{"formula": "hexagonal Ba2PdCuSb2", "sg": "P-6m2", "xc": "DFT (PBEsol)", "remark": "doubtful", "phonon-limited basal-plane resistivity at 300 K [micro-ohm cm]": 18.10, "electron-phonon coupling constant λ": 0.226}
{"formula": "Mg2Bi2O7", "sg": "C2/m", "xc": "SCAN+rVV10", "theoretical band gap [eV]": 0.87}